Relaxed structures from a DFT study of these cases:
- an N dangling bond (backed by two Si and one Ga) with O in place of the N near the interface of Si3N4 on the polar faces of GaN
- an N dangling bond (backed by two Si and one Ga) near the interface of Si3N4 on the polar faces of GaN

They can include metastable forms and reference structures, such as a clean host or a free molecule. Learned potentials proposed many of the starting structures, and made any amorphous part.

A periodic cell (Ga75H20N145OSi50, charge +1, net moment 1 μB), relaxed in HSE06:
291
Lattice="11.4786 0 0 -0.4415 11.4701 0 -0.2932 -0.2245 23.9293" pbc="T T T"
H 7.227 10.319 0.029
N 10.162 1.232 0.448
N 0.033 6.629 0.537
N 9.184 4.403 0.683
N 6.993 1.969 0.821
N 3.84 2.716 0.835
N 0.764 3.566 0.834
N 6.13 4.982 0.755
N 2.166 8.863 0.84
N 10.539 9.64 0.792
N 4.303 11.094 0.781
N 1.686 0.438 0.868
N 3.056 5.78 0.885
N 8.305 7.36 0.928
N 5.264 8.084 0.9
N 7.415 10.409 1.015
Ga 8.739 2.502 1.252
Ga 10.135 7.843 1.345
Ga 9.23 10.975 1.318
Ga 0.402 1.685 1.364
Ga 5.69 3.179 1.409
Ga 10.952 4.877 1.41
Ga 7.845 5.564 1.45
Ga 4.755 6.266 1.411
Ga 1.781 7.035 1.364
Ga 0.84 10.187 1.395
Ga 6.527 0.277 1.456
Ga 3.376 0.907 1.458
Ga 2.583 4.086 1.463
Ga 3.917 9.343 1.497
Ga 7 8.619 1.56
N 0.352 1.752 3.345
N 8.796 2.515 3.272
N 10.966 4.842 3.335
N 10.106 7.855 3.31
N 9.218 10.948 3.3
N 6.53 0.206 3.411
N 3.475 0.96 3.413
N 5.651 3.273 3.373
N 2.569 4.01 3.41
N 7.874 5.558 3.375
N 4.815 6.328 3.385
N 1.689 7.1 3.352
N 3.908 9.377 3.418
N 0.813 10.133 3.371
N 7.002 8.623 3.465
Ga 1.68 0.463 3.983
Ga 10.086 1.248 3.989
Ga 7.011 2.009 3.952
Ga 3.9 2.746 4.029
Ga 0.799 3.522 3.993
Ga 9.21 4.278 3.977
Ga 6.102 5.043 4.016
Ga 3.023 5.818 3.971
Ga -0.054 6.611 4.012
Ga 8.351 7.344 4.009
Ga 2.12 8.87 4.018
Ga 10.527 9.655 3.971
Ga 7.455 10.437 4.004
Ga 5.229 8.094 4.052
Ga 4.342 11.169 4.06
N 7.004 2.006 5.93
N 9.211 4.289 5.933
N 3.018 5.823 5.945
N 10.524 9.66 5.934
N 1.686 0.474 5.969
N 10.085 1.241 5.957
N 3.901 2.76 5.991
N 0.805 3.529 5.954
N 6.113 5.052 5.964
N -0.07 6.597 5.963
N 8.342 7.361 5.953
N 5.225 8.114 5.989
N 2.128 8.888 5.97
N 7.452 10.43 5.96
N 4.34 11.178 6.012
Ga 6.565 0.23 6.589
Ga 3.443 0.984 6.617
Ga 0.37 1.752 6.606
Ga 8.756 2.51 6.586
Ga 5.678 3.264 6.586
Ga 2.571 4.046 6.586
Ga 10.972 4.806 6.586
Ga 7.885 5.572 6.556
Ga 4.779 6.321 6.589
Ga 1.707 7.1 6.588
Ga 10.099 7.891 6.595
Ga 7.004 8.639 6.568
Ga 3.892 9.383 6.601
Ga 0.804 10.16 6.604
Ga 9.216 10.926 6.602
N 8.743 2.517 8.548
N 5.673 3.269 8.55
N 10.983 4.81 8.544
N 7.883 5.592 8.494
N 4.779 6.322 8.541
N 1.71 7.11 8.539
N 10.106 7.921 8.55
N 6.996 8.648 8.515
N 3.888 9.376 8.548
N 6.555 0.222 8.56
N 3.443 0.992 8.609
N 0.373 1.754 8.588
N 2.569 4.047 8.56
N 0.811 10.157 8.583
N 9.219 10.928 8.566
Ga 9.195 4.322 9.128
Ga 6.131 5.065 9.14
Ga -0.061 6.619 9.139
Ga 8.333 7.378 9.121
Ga 5.237 8.112 9.136
Ga 4.343 11.147 9.132
Ga 1.665 0.453 9.224
Ga 10.071 1.248 9.188
Ga 6.982 2.002 9.213
Ga 3.907 2.805 9.173
Ga 0.819 3.539 9.226
Ga 3.01 5.832 9.188
Ga 2.132 8.878 9.22
Ga 7.451 10.415 9.174
Ga 10.54 9.689 9.277
N 8.346 7.409 11.04
N 10.055 1.264 11.131
N 9.183 4.357 11.054
N 6.138 5.064 11.074
N 3.006 5.824 11.149
N -0.064 6.649 11.064
N 5.249 8.105 11.078
N 7.443 10.419 11.134
N 4.292 11.115 11.105
N 6.959 1.984 11.206
N 3.908 2.797 11.19
N 0.822 3.55 11.235
N 2.151 8.853 11.184
N 1.692 0.437 11.25
N 10.56 9.756 11.316
Ga 3.473 0.985 11.479
Ga 6.497 0.155 11.743
Ga 8.759 2.583 11.707
Ga 10.938 4.887 11.661
Ga 7.867 5.656 11.716
Ga 4.803 6.316 11.694
Ga 10.089 7.912 11.743
Ga 7.008 8.623 11.712
Ga 0.327 1.741 11.843
Ga 5.703 3.33 11.815
Ga 1.666 7.073 11.815
Ga 3.93 9.306 11.778
Ga 2.593 4.079 11.863
Ga 9.137 11.012 11.853
Ga 0.918 10.098 12.018
H 0.238 1.528 13.384
N 5.687 11.089 13.527
N 8.952 2.935 13.552
O 5.593 3.634 13.649
N 10.766 5.186 13.594
N 8.068 5.797 13.629
N 4.893 6.278 13.598
N 10.006 7.816 13.641
N 7.009 8.338 13.617
H 4.518 1.592 13.704
N 1.414 7.087 13.749
N 2.974 4.315 13.839
N 4.028 8.753 13.765
N 9.055 -0.052 13.92
H -0.058 4.512 14.011
N 1.535 9.787 13.963
Si 9.098 4.559 14.086
H 4.194 9.699 14.127
Si 8.407 7.42 14.164
Si 5.481 7.73 14.207
Si 4.694 4.781 14.332
Si -0.226 6.813 14.273
H 0.456 2.645 14.467
Si 2.381 8.322 14.496
H 9.378 10.955 14.46
Si 5.516 0.893 14.553
Si 7.016 10.988 14.583
Si 8.769 1.673 14.671
N 7.16 1.253 15.115
N 0.544 3.382 15.169
Si 2.153 3.897 15.349
Si 0.879 10.571 15.265
N 1.503 0.782 15.492
N 10.663 10.617 15.693
N 3.37 2.704 15.764
N 9.177 4.32 15.751
N 4.604 0.283 15.941
N 10.051 1.81 15.883
N 5.694 7.646 15.913
N 8.479 7.825 15.876
N -0.38 6.764 16.021
N 6.638 10.134 15.992
N 4.726 4.819 16.067
Si 10.573 3.435 16.166
N 2.81 8.026 16.181
Si -0.139 0.784 16.274
Si 3.009 1.132 16.265
H 9.03 5.108 16.365
N 1.962 5.24 16.428
Si 7.056 8.54 16.485
Si 4.567 3.305 16.913
Si 9.821 7.563 16.913
Si 4.381 7.896 16.922
N 1.297 10.017 16.903
H 6.391 1.947 17.004
Si 5.284 10.784 16.981
Si 3.48 5.364 17.211
Si 0.483 5.725 17.169
Si -0.357 10.186 17.316
N 11.059 4.184 17.603
Si 2.514 9.14 17.614
N 4.26 9.509 17.589
N 5.675 2.275 17.653
N 2.579 1.351 17.897
H 6.823 6.041 17.852
N -0.148 0.309 18
N 10.318 8.896 17.95
N 3.533 3.943 18.145
N 9.413 6.414 18.102
N 4.084 6.661 18.11
N 6.846 0.086 18.192
N 7.099 8.728 18.19
H 1.988 0.629 18.282
N 0.608 6.722 18.592
H 8.704 2.133 18.762
Si 7.94 5.98 18.809
Si 2.699 2.702 18.927
Si 7.378 10.332 18.899
Si 5.886 1.256 19.145
N 9.65 2.192 19.122
Si 10.062 3.871 19.05
N 8.364 4.412 19.34
N 2.106 8.823 19.34
Si 10.365 0.671 19.427
Si 10.576 6.492 19.392
N 8.986 10.653 19.505
Si 10.116 9.278 19.651
Si 4.287 6.257 19.839
Si 6.509 8.096 19.751
Si 1.61 7.241 19.941
N 4.981 -0.099 19.953
N 1.338 3.014 19.963
N 3.861 2.251 20.08
N 10.944 4.949 20.074
N 5.431 4.881 20.17
N 6.412 2.465 20.335
N 2.573 5.832 20.26
N 7.506 6.829 20.269
N 9.902 7.755 20.328
N 4.899 7.898 20.29
N 6.645 9.729 20.335
Si 7.119 4.031 20.435
N 2.145 0.305 20.491
Si 1.14 4.636 20.613
N -0.02 9.875 20.597
Si 1.723 10.047 20.579
Si 4.91 3.338 20.748
Si 3.779 0.703 20.797
Si 4.788 9.72 20.811
Si 1.141 1.585 21.049
N 10.999 0.924 21.137
H -0.377 10.69 21.11
N 0.705 7.339 21.544
Si 8.7 7.351 21.482
H 0.166 8.203 21.498
N 3.143 9.877 21.672
Si 7.269 10.073 21.93
N 8.379 0.261 22.157
N 7.366 4.281 22.172
N 0.782 4.812 22.32
N 8.205 8.721 22.332
N 4.521 3.611 22.401
N 9.553 6.005 22.361
N 5.533 10.134 22.411
H 7.576 0.806 22.487
N 4.075 0.927 22.47
Si 9.813 1.245 22.51
N 1.679 2.287 22.534
N 10.125 3.018 22.525
H 5.487 6.1 22.549
Si -0.16 6.216 22.644
Si 8.973 4.38 22.837
Si 5.787 4.706 22.932
Si 3.429 2.393 23.044
Si 0.382 3.338 23.041
Si 4.056 10.82 22.961
H 1.93 8.643 23.75
H 10.179 9.401 23.702
H 7.96 7.303 23.849
H 5.01 7.918 23.812

A periodic cell (Ga75H20N145OSi50, charge +1, net moment 1 μB), relaxed in HSE06:
291
Lattice="11.4786 0 0 -0.4415 11.4701 0 -0.2932 -0.2245 23.9293" pbc="T T T"
H 7.243 10.291 0.025
N 10.162 1.234 0.444
N 0.03 6.632 0.541
N 9.185 4.408 0.686
N 6.994 1.966 0.818
N 3.84 2.716 0.841
N 0.764 3.568 0.835
N 6.131 4.982 0.768
N 2.167 8.858 0.838
N 10.539 9.636 0.791
N 4.304 11.09 0.777
N 1.687 0.433 0.86
N 3.056 5.776 0.888
N 8.306 7.357 0.932
N 5.265 8.078 0.903
N 7.417 10.401 1.011
Ga 8.739 2.5 1.253
Ga 9.231 10.971 1.317
Ga 6.532 0.27 1.45
Ga 0.404 1.682 1.36
Ga 5.692 3.173 1.413
Ga 10.953 4.876 1.416
Ga 4.753 6.262 1.422
Ga 1.781 7.03 1.369
Ga 10.134 7.841 1.353
Ga 0.841 10.182 1.394
Ga 3.376 0.902 1.456
Ga 2.583 4.083 1.47
Ga 7.846 5.562 1.461
Ga 3.917 9.338 1.494
Ga 7 8.614 1.565
N 0.354 1.74 3.338
N 8.797 2.502 3.272
N 10.967 4.83 3.338
N 10.105 7.843 3.315
N 9.219 10.934 3.298
N 6.533 0.192 3.405
N 3.476 0.945 3.408
N 5.653 3.258 3.375
N 2.569 3.997 3.413
N 7.874 5.546 3.383
N 4.815 6.313 3.393
N 1.69 7.087 3.356
N 3.909 9.361 3.414
N 0.814 10.119 3.367
N 7.002 8.609 3.469
Ga 1.681 0.448 3.981
Ga 10.091 1.232 3.988
Ga 7.012 1.992 3.954
Ga 3.901 2.73 4.029
Ga 0.801 3.506 3.996
Ga 9.212 4.265 3.978
Ga 6.102 5.026 4.022
Ga 3.022 5.803 3.979
Ga -0.053 6.598 4.016
Ga 8.351 7.332 4.017
Ga 2.121 8.858 4.021
Ga 10.528 9.643 3.974
Ga 7.456 10.423 4.006
Ga 5.228 8.081 4.059
Ga 4.344 11.152 4.055
N 7.006 1.979 5.934
N 9.215 4.268 5.933
N 10.525 9.64 5.937
N 1.686 0.449 5.959
N 10.091 1.214 5.954
N 3.901 2.734 5.986
N 0.807 3.504 5.955
N 6.114 5.025 5.969
N 3.019 5.797 5.951
N -0.067 6.576 5.966
N 8.341 7.338 5.961
N 5.225 8.088 5.997
N 2.129 8.865 5.973
N 7.452 10.405 5.962
N 4.342 11.149 6.001
Ga 6.558 0.198 6.592
Ga 3.444 0.952 6.613
Ga 0.377 1.722 6.612
Ga 8.765 2.485 6.575
Ga 5.674 3.235 6.586
Ga 2.574 4.016 6.593
Ga 10.978 4.782 6.585
Ga 7.886 5.547 6.556
Ga 4.78 6.293 6.593
Ga 1.71 7.076 6.591
Ga 10.101 7.871 6.597
Ga 7.002 8.617 6.576
Ga 3.893 9.362 6.611
Ga 0.806 10.141 6.611
Ga 9.213 10.903 6.607
N 8.764 2.488 8.532
N 10.99 4.781 8.543
N 7.882 5.557 8.499
N 4.782 6.278 8.55
N 1.717 7.073 8.542
N 6.992 8.616 8.526
N 6.545 0.18 8.562
N 3.444 0.947 8.576
N 0.386 1.717 8.59
N 5.668 3.227 8.554
N 2.575 4.007 8.565
N 10.107 7.893 8.551
N 3.89 9.344 8.557
N 0.812 10.131 8.585
N 9.209 10.898 8.573
Ga 9.204 4.291 9.121
Ga 6.132 5.02 9.13
Ga -0.058 6.59 9.135
Ga 8.334 7.346 9.117
Ga 5.231 8.071 9.139
Ga 10.087 1.215 9.188
Ga 7.007 1.959 9.158
Ga 3.889 2.727 9.185
Ga 0.823 3.5 9.224
Ga 3.011 5.788 9.195
Ga 2.129 8.847 9.214
Ga 7.44 10.385 9.19
Ga 4.319 11.125 9.177
Ga 1.698 0.424 9.266
Ga 10.542 9.667 9.276
N 9.198 4.33 11.047
N 8.34 7.367 11.034
N 10.063 1.23 11.132
N 7.009 1.948 11.144
N 6.148 4.985 11.103
N -0.063 6.622 11.059
N 5.239 8.019 11.085
N 4.28 11.07 11.121
N 1.702 0.404 11.237
N 3.903 2.728 11.175
N 0.828 3.513 11.238
N 3.006 5.778 11.169
N 2.139 8.813 11.179
N 7.419 10.384 11.17
N 10.546 9.728 11.314
Ga 5.689 3.209 11.607
Ga 6.47 0.151 11.721
Ga 8.789 2.556 11.701
Ga 10.955 4.858 11.652
Ga 7.886 5.615 11.716
Ga 4.8 6.23 11.714
Ga 10.085 7.886 11.728
Ga 6.993 8.571 11.703
Ga 3.924 9.257 11.742
Ga 0.351 1.688 11.841
Ga 2.608 4.014 11.849
Ga 1.662 7.042 11.815
Ga 3.467 0.914 11.871
Ga 9.124 10.99 11.86
Ga 0.917 10.088 11.995
H 3.569 1.053 13.435
H 0.239 1.532 13.391
N 8.986 2.942 13.542
N 6.125 0.124 13.561
N 10.779 5.194 13.584
N 8.075 5.767 13.632
N 5.011 6.024 13.627
N 9.992 7.807 13.627
N 6.966 8.242 13.589
N 4.051 8.624 13.74
N 1.411 7.073 13.751
N 9.028 0.01 13.947
N 3.006 4.239 13.852
O 5.447 3.05 13.995
H -0.039 4.528 14.002
N 1.548 9.774 13.961
Si 9.136 4.559 14.081
H 4.265 9.55 14.137
Si 8.397 7.404 14.151
Si 5.493 7.567 14.203
Si -0.232 6.821 14.265
Si 4.678 4.568 14.434
H 0.475 2.679 14.472
Si 2.375 8.31 14.49
H 9.32 10.98 14.498
Si 5.697 1.428 14.633
Si 6.966 11.217 14.632
Si 8.87 1.732 14.718
N 0.552 3.432 15.161
N 7.305 1.409 15.336
Si 0.899 10.587 15.25
Si 2.136 3.958 15.364
N 1.538 0.8 15.492
N 9.2 4.323 15.748
N 10.68 10.656 15.677
N 3.333 2.797 15.843
N 4.685 0.542 15.899
N 10.132 1.849 15.911
N 5.691 7.645 15.907
N 8.463 7.862 15.853
N 6.573 10.185 15.909
N -0.394 6.791 16.014
N 4.757 4.819 16.134
Si 3.031 1.196 16.249
Si 10.609 3.475 16.186
N 2.806 8.036 16.179
Si -0.081 0.807 16.285
H 9.017 5.106 16.36
N 1.965 5.302 16.427
Si 7.033 8.599 16.432
Si 9.798 7.589 16.9
Si 4.381 7.949 16.905
N 1.289 10.028 16.89
Si 5.276 10.895 16.914
Si 4.546 3.346 17.026
H 6.443 2.089 17.103
Si 3.471 5.415 17.232
Si 0.482 5.779 17.172
Si -0.362 10.202 17.299
N 4.238 9.606 17.498
N 11.081 4.231 17.616
Si 2.509 9.172 17.601
N 5.693 2.364 17.743
H 6.819 6.052 17.841
N 2.598 1.39 17.895
N 10.298 8.92 17.934
N -0.127 0.32 18.003
N 9.405 6.437 18.094
N 4.087 6.717 18.112
N 7.076 8.782 18.144
N 6.844 0.131 18.173
N 3.487 4.009 18.203
H 2.048 0.639 18.289
N 0.602 6.768 18.595
H 8.739 2.157 18.706
Si 7.933 5.996 18.802
Si 7.369 10.372 18.877
Si 2.675 2.731 18.952
N 9.668 2.22 19.109
Si 10.07 3.901 19.059
Si 5.904 1.277 19.173
N 8.364 4.433 19.348
N 2.119 8.855 19.331
Si 10.375 0.693 19.419
Si 10.568 6.527 19.386
N 8.982 10.685 19.488
Si 10.108 9.307 19.637
Si 6.508 8.136 19.717
Si 4.288 6.29 19.842
Si 1.607 7.277 19.945
N 4.983 -0.067 19.955
N 1.309 3.038 19.973
N 3.838 2.289 20.106
N 10.942 4.99 20.078
N 5.429 4.905 20.176
N 7.499 6.868 20.246
N 2.571 5.871 20.266
N 9.893 7.787 20.321
N 4.902 7.937 20.275
N 6.647 9.763 20.315
N 6.41 2.483 20.373
Si 7.118 4.051 20.447
N 2.145 0.332 20.487
Si 1.132 4.667 20.621
N -0.021 9.898 20.577
Si 1.723 10.074 20.569
Si 3.777 0.73 20.803
Si 4.905 3.365 20.765
Si 4.787 9.746 20.806
N 10.996 0.939 21.137
Si 1.135 1.604 21.057
H -0.379 10.707 21.098
N 0.697 7.368 21.548
Si 8.691 7.379 21.474
H 0.151 8.227 21.5
N 3.142 9.9 21.663
Si 7.266 10.1 21.917
N 8.373 0.285 22.149
N 7.365 4.31 22.18
N 0.778 4.834 22.325
N 8.197 8.747 22.324
N 4.517 3.634 22.416
N 9.546 6.03 22.36
N 5.533 10.155 22.399
H 7.572 0.827 22.486
N 4.075 0.942 22.475
Si 9.81 1.26 22.509
N 1.679 2.305 22.538
N 10.125 3.036 22.524
H 5.485 6.117 22.568
Si -0.167 6.238 22.648
Si 8.972 4.399 22.842
Si 5.786 4.722 22.948
Si 0.381 3.355 23.044
Si 4.055 10.833 22.959
Si 3.428 2.407 23.051
H 1.928 8.634 23.748
H 10.177 9.395 23.701
H 5.013 7.903 23.815
H 7.96 7.289 23.852

A periodic cell (Ga75H20N145OSi50), relaxed in HSE06:
291
Lattice="11.4786 0 0 -0.4415 11.4701 0 -0.2932 -0.2245 23.9293" pbc="T T T"
H 7.231 10.324 0.026
N 10.162 1.23 0.448
N 0.033 6.629 0.535
N 9.185 4.403 0.682
N 6.994 1.97 0.821
N 3.84 2.716 0.833
N 0.764 3.566 0.832
N 6.132 4.983 0.753
N 2.167 8.864 0.838
N 10.54 9.64 0.79
N 4.306 11.091 0.78
N 1.687 0.438 0.867
N 3.057 5.781 0.883
N 8.307 7.362 0.926
N 5.266 8.085 0.897
N 7.416 10.41 1.013
Ga 8.741 2.503 1.251
Ga 10.137 7.843 1.344
Ga 9.231 10.976 1.318
Ga 0.403 1.685 1.363
Ga 5.691 3.18 1.406
Ga 10.953 4.877 1.408
Ga 7.847 5.565 1.448
Ga 4.757 6.266 1.408
Ga 1.781 7.035 1.361
Ga 0.841 10.188 1.395
Ga 6.528 0.277 1.454
Ga 3.378 0.906 1.454
Ga 2.584 4.086 1.459
Ga 3.917 9.343 1.496
Ga 7.001 8.621 1.557
N 0.353 1.754 3.342
N 8.797 2.517 3.27
N 10.967 4.844 3.332
N 1.69 7.102 3.349
N 10.107 7.858 3.308
N 9.219 10.95 3.299
N 6.532 0.208 3.408
N 3.476 0.961 3.409
N 5.652 3.275 3.369
N 2.57 4.012 3.406
N 7.876 5.561 3.372
N 4.817 6.33 3.381
N 3.909 9.378 3.415
N 0.814 10.135 3.369
N 7.004 8.626 3.462
Ga 1.682 0.465 3.985
Ga 10.088 1.25 3.992
Ga 7.012 2.011 3.952
Ga 3.901 2.748 4.028
Ga 0.801 3.524 3.993
Ga 9.211 4.28 3.978
Ga 6.104 5.045 4.016
Ga 3.024 5.82 3.971
Ga -0.053 6.613 4.012
Ga 8.352 7.346 4.01
Ga 2.121 8.872 4.019
Ga 10.528 9.657 3.974
Ga 7.456 10.44 4.006
Ga 5.231 8.097 4.052
Ga 4.343 11.171 4.06
N 7.006 2.009 5.927
N 9.214 4.292 5.931
N 3.019 5.827 5.939
N 10.526 9.664 5.934
N 1.687 0.478 5.966
N 10.087 1.244 5.957
N 3.902 2.764 5.984
N 0.806 3.532 5.95
N 6.115 5.056 5.959
N -0.069 6.601 5.96
N 8.344 7.365 5.95
N 5.227 8.118 5.985
N 2.13 8.892 5.967
N 7.454 10.434 5.959
N 4.342 11.182 6.008
Ga 6.565 0.234 6.594
Ga 3.445 0.989 6.621
Ga 0.373 1.756 6.613
Ga 8.757 2.514 6.59
Ga 5.678 3.268 6.588
Ga 2.572 4.049 6.59
Ga 10.975 4.809 6.591
Ga 7.887 5.576 6.558
Ga 4.78 6.324 6.59
Ga 1.709 7.104 6.591
Ga 10.101 7.895 6.6
Ga 7.005 8.643 6.572
Ga 3.893 9.388 6.605
Ga 0.806 10.165 6.61
Ga 9.217 10.93 6.608
N 8.744 2.522 8.547
N 5.674 3.273 8.543
N 10.987 4.814 8.543
N 7.887 5.597 8.491
N 4.781 6.328 8.533
N 1.711 7.117 8.534
N 10.108 7.926 8.55
N 6.998 8.654 8.514
N 3.889 9.383 8.546
N 6.555 0.227 8.56
N 3.445 0.999 8.6
N 0.377 1.76 8.588
N 2.57 4.053 8.55
N 0.813 10.164 8.584
N 9.22 10.933 8.567
Ga 9.199 4.327 9.134
Ga 6.131 5.069 9.142
Ga -0.058 6.623 9.145
Ga 8.334 7.382 9.127
Ga 5.238 8.115 9.141
Ga 4.34 11.155 9.142
Ga 1.672 0.461 9.234
Ga 10.074 1.254 9.194
Ga 6.981 2.009 9.22
Ga 3.906 2.814 9.189
Ga 0.829 3.546 9.243
Ga 3.011 5.835 9.196
Ga 2.134 8.882 9.226
Ga 7.45 10.421 9.182
Ga 10.543 9.696 9.285
N 8.348 7.415 11.041
N 10.056 1.268 11.131
N 9.186 4.363 11.056
N 6.139 5.069 11.065
N 3.004 5.832 11.134
N -0.062 6.654 11.064
N 5.251 8.112 11.074
N 7.442 10.425 11.139
N 4.29 11.125 11.109
N 1.7 0.446 11.249
N 6.961 1.991 11.204
N 3.906 2.811 11.176
N 0.825 3.555 11.235
N 2.153 8.862 11.183
N 10.563 9.763 11.319
Ga 3.479 1.009 11.503
Ga 8.758 2.588 11.711
Ga 10.947 4.889 11.668
Ga 7.861 5.659 11.72
Ga 4.795 6.317 11.7
Ga 10.093 7.916 11.748
Ga 7.007 8.626 11.719
Ga 6.494 0.165 11.75
Ga 0.333 1.751 11.846
Ga 5.694 3.338 11.828
Ga 1.675 7.072 11.822
Ga 3.933 9.31 11.784
Ga 2.592 4.099 11.949
Ga 9.136 11.019 11.861
Ga 0.927 10.109 12.025
H 0.235 1.5 13.38
N 5.678 11.106 13.533
N 8.961 2.937 13.553
O 5.611 3.636 13.646
N 10.778 5.193 13.597
N 8.082 5.8 13.625
N 4.913 6.262 13.586
N 10.004 7.826 13.644
N 7.009 8.34 13.62
H 4.483 1.586 13.706
N 1.391 7.144 13.74
N 2.941 4.317 13.802
N 4.036 8.752 13.763
N 9.047 -0.045 13.923
H -0.039 4.524 14.018
N 1.558 9.825 13.962
Si 9.11 4.563 14.085
H 4.215 9.696 14.127
Si 8.406 7.422 14.161
Si 5.482 7.701 14.201
Si 4.595 4.742 14.28
Si -0.222 6.825 14.272
H 0.445 2.636 14.458
Si 2.384 8.34 14.488
H 9.369 10.961 14.464
Si 5.497 0.911 14.565
Si 7.006 11.001 14.589
Si 8.764 1.682 14.678
N 7.154 1.261 15.123
N 0.554 3.367 15.161
Si 2.196 3.877 15.259
Si 0.883 10.581 15.269
N 1.498 0.785 15.52
N 9.19 4.316 15.747
N 10.663 10.616 15.692
N 3.382 2.668 15.811
N 10.046 1.807 15.89
N 5.694 7.641 15.911
N 8.478 7.822 15.875
N 4.605 0.267 15.957
N 4.691 4.805 16.042
N -0.381 6.761 16.021
N 6.639 10.133 15.994
Si 10.593 3.431 16.153
N 2.809 8.034 16.175
Si -0.139 0.785 16.277
Si 3.006 1.127 16.302
H 9.044 5.101 16.365
N 1.953 5.21 16.413
Si 7.053 8.536 16.478
Si 4.555 3.297 16.911
Si 9.821 7.556 16.909
Si 4.377 7.881 16.915
N 1.294 10.011 16.907
H 6.383 1.942 17.006
Si 5.28 10.773 16.981
Si 3.462 5.343 17.187
Si 0.496 5.708 17.154
Si -0.36 10.181 17.312
N 11.054 4.176 17.603
Si 2.516 9.134 17.608
N 4.265 9.495 17.599
N 5.68 2.277 17.666
N 2.58 1.319 17.938
H 6.814 6.036 17.855
N 10.316 8.89 17.95
N -0.159 0.299 18.004
N 9.406 6.409 18.1
N 4.067 6.646 18.099
N 6.851 0.076 18.194
N 3.539 3.947 18.169
N 7.101 8.72 18.187
H 1.999 0.601 18.341
N 0.607 6.711 18.588
H 8.73 2.119 18.689
Si 7.936 5.973 18.805
Si 2.695 2.703 18.926
Si 7.379 10.322 18.897
Si 10.061 3.863 19.044
Si 5.898 1.251 19.138
N 9.641 2.183 19.131
N 8.359 4.405 19.337
N 2.103 8.817 19.341
Si 10.36 0.662 19.428
Si 10.574 6.483 19.381
N 8.984 10.643 19.515
Si 10.117 9.27 19.648
Si 6.504 8.087 19.742
Si 4.278 6.245 19.819
Si 1.607 7.234 19.934
N 4.981 -0.096 19.956
N 1.322 3.008 19.96
N 3.83 2.261 20.112
N 10.935 4.944 20.074
N 5.432 4.879 20.177
N 6.402 2.459 20.342
N 2.567 5.827 20.265
N 7.505 6.825 20.268
N 9.904 7.746 20.325
N 4.895 7.888 20.282
N 6.641 9.72 20.332
Si 7.114 4.024 20.431
N 2.143 0.294 20.511
Si 1.133 4.631 20.606
N -0.022 9.868 20.6
Si 1.722 10.038 20.582
Si 4.903 3.338 20.748
Si 3.777 0.705 20.798
Si 4.786 9.714 20.805
Si 1.139 1.583 21.048
N 10.996 0.919 21.14
H -0.379 10.684 21.11
N 0.704 7.337 21.547
Si 8.7 7.347 21.475
H 0.163 8.199 21.497
N 3.145 9.866 21.675
Si 7.268 10.065 21.924
N 8.377 0.255 22.158
N 7.367 4.276 22.17
N 0.778 4.809 22.317
N 8.207 8.716 22.331
N 4.524 3.611 22.407
N 9.551 6.003 22.363
N 5.534 10.127 22.409
H 7.572 0.802 22.476
N 4.077 0.921 22.474
Si 9.812 1.242 22.505
N 1.678 2.285 22.536
N 10.123 3.015 22.526
H 5.495 6.102 22.549
Si -0.162 6.215 22.638
Si 8.972 4.377 22.834
Si 5.79 4.705 22.928
Si 3.43 2.391 23.04
Si 0.382 3.336 23.038
Si 4.058 10.814 22.957
H 1.931 8.644 23.747
H 10.179 9.402 23.7
H 7.963 7.305 23.846
H 5.012 7.921 23.809
